Simulation summary

[rev-vdW-DF2] AlH3(N(CH3)3) adsorbed on Al/Rh-terminated RhAl(110) precovered with 3.0 PF3 per nm², 1.01 nm² cell: shortest bond from adsorbate Al to surface Rh = 2.43 Å, shortest bond from adsorbate Al to surface Al = 2.61 Å, shortest bond from adsorbate H to surface Al = 1.93 Å, shortest bond from adsorbate H to surface Rh = 1.66 Å, Al-N bond length within the adsorbate = 2.00 Å, C-N bond length within the adsorbate = 1.49 Å
[HSE06 on r2SCAN geometries] amorphous In-Zn mixed oxide with a molar In-to-Zn ratio of 2:1, O atom (bonded to 3 In; 1.81 Å from the defect) at interstitial H (charge +1; as a hydroxyl; nearest metals Zn at 2.4 Å, In at 2.6 Å, In at 2.8 Å, In at 2.9 Å and In at 3.0 Å) (remark: such values missed their lab check; a learned potential made the glass; the structure isn't a minimum in HSE06): quadrupole coupling C_Q of ¹⁷O = 5.19 MHz
[DFT-PBEsol] amorphous InGaZnO₄ slab bearing 6.9 OH per square nanometer of surface, band of the Si-H stretch of SiH2 bonded to two O (the higher in wavenumber of 2 such; one mode per cell) at the reacting site after the step O-H* + O-SiH2(NEt2)* → (O)2SiH2* + HNEt2 (earlier: SiH2(NEt2)2 binds at O-H and loses NEt2 as HNEt2), slab model with a cell area of 1.2 nm² (remark: not checked against measurements; one small patch, and a learned potential made the glass; the product may have lower forms; rough, from few k-points): infrared intensity (per cell, summed over both in-plane directions) = 4.3 km/mol
[rev-vdW-DF2] the reaction SiH4* → SiH3* + H* on Si-terminated C54-TiSi2(111) precovered with 15.4 F per nm², 1.36 nm² cell (remark: this method missed its lab check on clean surfaces' barriers; the surface itself rearranges; the layer rearranges into a lower form than its reference; the layer has a lower arrangement that the search missed; counts from the reactant's rearranged layer; may include a further rebuilding of the surface; the barrier may be too low, as DFT didn't follow the whole path): activation barrier from the adsorbed reactant = 1.34 eV
[LC-ωPBE-D3(BJ)/SMD//B3LYP-D4] reaction of HF with Si(OH)₂F–OSi(OH)₃ (model compound for SiO₂) that cleaves the Si–O linkage in aqueous solution, 4 additional explicit waters, etchant concentration 1 mol/L, associative mechanism, alternative to the lowest-energy path located (remark: this method missed its lab check): Gibbs energy barrier at 25 °C (largest rise from the reactants or any minimum reached first) = 45.6 kJ/mol
[DFT (LDA)] antipolar orthorhombic (Pbca) ZrO2 with Si on 6.25% of the cation sites and Ce on 6.25% of the cation sites, stress-free, one quasi-random Zr28Si2Ce2O64 cell (remark: not checked against measurements): shortest edge of the pseudocubic cell = 5.004 Å, middle edge of the pseudocubic cell = 5.054 Å, longest edge of the pseudocubic cell = 5.205 Å
[PBEsol on HSE06 geometries] 4H-SiC(11̄00)/SiO₂ interface structure, interstitial C (charge -1; spin moment 1 μB; 1.2 Å into the amorphous SiO2 from the interface; nearest its centre are C at 0.0 Å, O at 1.3 Å and O at 1.3 Å) in a stack (remark: atoms' shifts narrowly missed their lab check; one small model of the interface): initial-state Si 2p binding-energy shift caused by the defect (one atom 2.8 Å from the defect's centre) = -0.25 eV, initial-state O 1s binding-energy shift caused by the defect (one atom 2.9 Å from the defect's centre) = -0.15 eV, initial-state O 1s binding-energy shift caused by the defect (one atom 3.2 Å from the defect's centre) = -0.14 eV, initial-state C 1s binding-energy shift caused by the defect (one atom 3.3 Å from the defect's centre) = -0.28 eV, initial-state O 1s binding-energy shift caused by the defect (one atom 3.3 Å from the defect's centre) = -0.32 eV, initial-state O 1s binding-energy shift caused by the defect (one atom 3.4 Å from the defect's centre) = -0.87 eV
[RPBE on PBEsol geometries] Ta (Im3̄m, #229), Ru on Ta's site at the ⟨100⟩ edge dislocation, b = ⟨100⟩, line direction ⟨011⟩, slip plane (011), defect spacing of 9.3 Å along the line (remark: the same calculation in r2SCAN missed its lab check): binding energy to the dislocation (positive if they attract) = 0.72 eV